Simulation summary

With r²SCAN, we obtain for TaMoN2 (P-6m2) a volume per atom of 10.4 Å^3/atom.
With vdW-DF3-opt2, we obtain for TlOCl (Pmmn) a volume per atom of 21.2 Å^3/atom.
With r²SCAN, we obtain for Ge2Pt2Sr (P4/nmm) a volume per atom of 19.7 Å^3/atom.
With GGA-PBE, we obtain for Hf4Mo3Pt (Im-3m) a volume per atom of 18.2 Å^3/atom.